Calculated properties

- cesium praseodymium sulfate (space group Pnna, no. 52): DFT (r2SCAN) mean Bader charge (Cs) 0.93 e, mean Bader charge (Pr) 2.39 e, mean Bader charge (S) 4.07 e, mean Bader charge (O) -1.43 e